First-principles data

In<sub>2</sub>SrI<sub>8</sub> in C2/m, #12
functional: r2SCAN+rVV10
first-stage gravimetric iodine release capacity: 28.6 %